DFT results

MACE-MPA-0+D3(BJ) (machine-learned potential) gives tetragonal GaNbO₄ [I4̄m2, no. 119] a formation energy per atom of -2.39 eV atom⁻¹.
r2SCAN+D3(BJ) gives tetragonal VW₃ [P4/mmm, no. 123] a formation energy per atom of -0.08 eV atom⁻¹.
GGA-PBEsol predicts that monoclinic K₂ThPbSeS₃ [Pm, no. 6] has a formation energy per atom of -1.40 eV atom⁻¹.
SevenNet-0 (machine-learned potential) predicts that Pt6InSi [P4/mmm] has a formation energy per atom of -0.38 eV atom⁻¹.
AM05 gives Zr3In [P63/mmc] a formation energy per atom of -0.27 eV atom⁻¹.
r2SCAN+D3(BJ) predicts that cubic ordered K₁.₂₅Li₀.₇₅O [P4̄3m, no. 215] (remark: doubtful: it includes the strain energy of another functional's geometry) has a formation energy per atom of -1.19 eV atom⁻¹.
r²SCAN gives Al6ZrSn [Amm2] a formation energy per atom of -0.08 eV atom⁻¹.
PET-OMat-S (machine-learned potential) predicts that tetragonal LaSc₄ [I4/mmm, no. 139] has a formation energy per atom of 0.08 eV atom⁻¹.
GGA-PBEsol predicts that HfTiBS [P63mc] has a formation energy per atom of -1.21 eV atom⁻¹.
RPA@r2SCAN gives cubic SrF₂ (fluorite (C1) input geometry) a formation energy per atom of -4.19 eV atom⁻¹. Experiment gives it a formation enthalpy of -289 kcal/mol (298 K).
OFR2 gives cubic NiAg₇ [Fm3̄m, no. 225] a formation energy per atom of 0.10 eV atom⁻¹.
MS-B86bl predicts that Rb2AuBr3Cl [Amm2] (remark: doubtful: it includes the strain energy of another functional's geometry) has a formation energy per atom of -1.11 eV atom⁻¹.